## Al5As2Sb3 (space group I-4m2, tetragonal), -2% biaxial strain in the (001) plane
r2SCAN results
remark: without LO-TO splitting
top zone-centre optical mode: 373 cm^-1

## MoZrTa2Si2 (space group Fmm2)
vdW-DF3-opt2 results
formation energy: -0.51 eV atom⁻¹

## NaCaInF6 (space group P3)
r2SCAN results
remark: doubtful
directional harmonic mean hole mass ⟨1/mh*⟩⁻¹: 6.139 m0

## SiGe (space group P3m1), +4.5% biaxial strain in the (0001) plane, other dimensions held
r2SCAN results
theoretical energy gap: 0.18 eV
expt.: Si0.5Ge0.5 (alloy, amorphous): optical gap = 1.43 eV (film, hydrogenated a-Si,Ge:H, about 50 at.% Ge, magnetron sputtered, Tauc plot)

## RhKO2 (space group P-3m1, trigonal)
HSE06 results
remark: without LO-TO splitting
top zone-centre optical mode: 524 cm^-1

## ZnHg2Cd2S5 (space group R3m, rhombohedral)
PET-OMAD-S (machine-learned potential) results
polycrystalline shear modulus in the Voigt-Reuss-Hill approximation: 17.41 GPa
E_Hill: 47.71 GPa
c11: 87.34 GPa
c12: 47.46 GPa
c13: 44.65 GPa
c33: 104.9 GPa

## Mg3Cd3S2Se4 (space group P3m1, trigonal)
r2SCAN results
theoretical Eg (direct): 1.845 eV

## ZrCo5 (space group F-43m)
MACE-MPA-0 (machine-learned potential) results
polycrystalline shear modulus in the Voigt-Reuss-Hill approximation: 66.59 GPa
E_Hill: 178.2 GPa
c11: 262.5 GPa
c12: 144.2 GPa
c44: 72.07 GPa
ν_VRH: 0.338